formula; space group; system; method; remark; classical (001) in-plane migration barrier (no ZPE) [eV]; migration energy Em within the (001) plane including zero-point energy [eV]
TiAl3; I4/mmm; B migration by the interstitial mechanism; r2SCAN; not checked against measurements; 1.43; 1.42